With r2SCAN+rVV10, we obtain for SiF₄ on OH-terminated hexagonal La₂O₃(0001) with 10.0 OH per square nanometre (adsorbed as the whole molecule, 0.83 per square nanometre) (remark: one of several forms of this termination; the surface is metastable, as it has a lower form; a bond of the surface opens) a shortest bond from adsorbate F to surface La of 2.65 Å, a shortest bond from adsorbate Si to surface O of 1.63 Å, a shortest hydrogen bond (O-H···F, from the surface's H to the acceptor) of 2.20 Å and a largest change in Si-F bond length on adsorption of 0.191 Å.